Computed values

LaY5Nb2O14 [C2/m] | PBEsol | mean distance from La to its 4 nearest neighbours 2.429 Å | mean distance from Y to its 4 nearest neighbours 2.258 Å